First-principles data

1. ordered Zr₀.₅Hf₀.₅Si in P2₁/m: PET-OMat-S (machine-learned potential) V/N 17.4 A^3/atom